Q: What does HSE06 ΔSCF on r²SCAN+rVV10 geometries give for a C atom (in C4H12HfN2; bonded to 3 H and N; one of 4 alike) of the adsorbed product of the step O-H* + O-Hf(NMe2)3* → (O)2Hf(NMe2)2* + HNMe2 (earlier: Hf(NMe2)4 binds at O-H and loses NMe2 as HNMe2) on amorphous InGaZnO4 with 6.9 OH groups/nm² (surface concentration Γ = 0.86 nm⁻²) (remark: not checked against measurements; one small patch, and a learned potential made the glass; the surface is metastable, as it has a lower form; the product may have lower forms)?
A: The core-level shift of C 1s, referenced to C bonded to 3 H and N in isolated Hf(NMe2)4, mean of 8 such atoms is -0.83 eV.

Q: What does ωB97M-V/SMD//B3LYP-D4 give for aqueous Si-O scission with HF2⁻ as the etching species (SiF3-OSiH3 cluster for SiO2) (no further explicit solvent waters, etchant at 1 M, associative pathway) (remark: this method missed its lab check; with so few waters the separated reactants lie too high, so the etchant seems too reactive)?
A: The Gibbs free energy of the first intermediate (adduct) relative to the separated reactants at 25 °C is -33.4 kJ/mol, the relative Gibbs energy of TS2 (Si-F formation and H transfer, 25 °C, separated reactants = 0) is 27.2 kJ/mol, the ΔG of the second intermediate vs. separated reactants (adduct, 25 °C) is -50.0 kJ/mol, the ΔG‡ for Si-O bond cleavage via TS3 measured from the separated reactants at 25 °C is -37.8 kJ/mol and the Gibbs free energy change from the separated reactants to the product complex at 25 °C is -54.6 kJ/mol.

Task: estimate the r²SCAN+rVV10 with HSE06 band edges result for lithium substituting for cadmium (Li_{Cd}) in zincblende CdTe (atoms exchanged with reservoirs of the pure elements) (remark: not checked against measurements).
Answer: defect formation enthalpy with the Fermi energy at midgap -0.50 eV and most stable charge state with the Fermi level at midgap -1 e

Task: estimate the ωB97M-V//ωB97X-D3(BJ) result for cleavage of the NbCl4(C2H4)–Cl bond in gas-phase NbCl5(C2H4) (remark: not checked against measurements).
Answer: ΔE_diss(0 K) 2.67 eV

Task: estimate the r²SCAN with half a core hole result for an O atom (neighbours Ga at 1.81 Å (which has 4 O), Zn at 1.87 Å (4 O), Zn at 2.07 Å (5 O); 2.63 Å from the defect) at an O vacancy (charge +2; the missing O was bonded to 2 Ga and 2 Zn; nearest metals Ga at 2.2 Å, Zn at 2.4 Å, Zn at 2.5 Å, Ga at 2.6 Å and Ga at 3.2 Å) in amorphous Ga-Zn oxide (Ga:Zn = 1:1) (1 eV broadening, energy scale calibrated to ZnO's measured peak) (remark: not checked against measurements; a learned potential made the glass).
Answer: O K-edge absorption cross section at the 1st of 3 peaks 1.12 Mb, X-ray absorption cross-section σ at the 2nd of 3 O K-edge peaks 0.61 Mb and oxygen K-edge X-ray absorption cross section at peak 3 of 3 0.49 Mb

Q: What does rev-vdW-DF2 give for the band of the N-C stretch of CH2 bonded to C and N (mixed with the N-C stretch of CH3 bonded to N; 2 modes per cell) at the reacting site after the step O-H* + O-Hf(NEtMe)3* → (O)2Hf(NEtMe)2* + HNEtMe (earlier: Hf(NEtMe)4 binds at O-H and loses NEtMe as HNEtMe) on amorphous SiO2 with 4.1 OH/nm² (cell area 1.5 nm²) (remark: one small patch, and a learned potential made the glass; the product may have lower forms)?
A: The mean length of the bonds involved in the stretch is 1.464 Å.

Task: estimate the GGA-PBEsol result for the band of the Al-O stretch of OH bonded to Al and Hf (one mode per cell) at the reacting site after the step O-H* + Hf(NMe2)4 → O-Hf(NMe2)3* + HNMe2 on (10-10) surface of AlN with one OH group bonded to each outermost aluminum and one hydrogen atom to each outermost nitrogen (cell area 0.9 nm²) (remark: the product may have lower forms).
Answer: harmonic frequency ω 724 cm-1

Task: estimate the dielectric-dependent range-separated hybrid r²SCAN result for Se-site substitutional CH in a single layer of GaSe in vacuum.
Answer: stable charge state at midgap Fermi level -1 e, q_max (stable charge states) 1 e and lowest accessible stable charge state q -1 e